Computed values

## Th2Re3Tc (P63/mmc)
DFT-r2SCAN results
volume: 19.6 Å³ per atom

## Rb6HCl3 (P3m1)
DFT-r2SCAN results
width of the clear window above the lowest plasmon: 3.09 eV
width of the hyperbolic range of photon energy: 0.30 eV
chroma C*: 46
lightness L*: 19
redness a*: 42
yellowness b*: 18

## K1 O4 Rb1 W1 (No. 12), gap: HSE06, wavelength: 589, thickness: 500
r2SCAN with independent particles and HSE06's gap, at long wavelengths results
long-wave refractive index by independent particles: 1.70
long-wave birefringence by independent particles: 0.014

## LiY2MgRh8 (P-4m2)
DFT-r2SCAN results
calculated band gap: 0.00 eV

## Ca2PtGe3 (P6/mmm)
r2SCAN+rVV10 results
density: 6.34 g/cm³
energy above competing phases: -31 meV/atom
cohesive energy: 4.60 eV/atom
states at Fermi level: 0.23 per eV per atom

## rhombohedral KAsF6 (R-3)
DFT-r2SCAN results
electronic permittivity: 1.85
lowest optical vibration at Γ: 56 cm⁻¹
highest vibration at Γ, with the longitudinal shift: 737 cm⁻¹

## La2Ni2AsP (P-6m2)
phonons alone in PBEsol, at 300 K results
mean free path of electrons at 300 K: 8.5 nm

## Cd1 F2 O1 Zn1 (No. 5)
rev-vdW-DF2 results
density: 5.83 g/cm³